Simulation summary

gaseous ZnEt2(thf), thf: tetrahydrofuran / PBE0-D3(BJ) / permanent dipole moment: 3.02 D / energy of the highest occupied molecular orbital: -6.09 eV / computed ε$_{LUMO}$ − ε$_{HOMO}$: 5.78 eV / zero-point energy (ZPE): 649.6 kJ mol⁻¹ / S° at T = 298 K: 508 J/(mol K) / harmonic vibrational frequency of the most intense IR band: 3014 cm-1